Compound & System & Theory & Remark & (+1/-1) charge transition level above the VBM of 4H-SiC [eV] \\
\hline
P on Si's site near the interface of nitrided SiO2 on the polar faces of 4H-SiC & depth 0.7 Å into 4H-SiC measured from interface 1, the (0001) Si face of 4H-SiC facing nitrided SiO$_{2}$ & HSE06 & one site in one model; one charge is only metastable; this method missed its lab check & 3.22 \\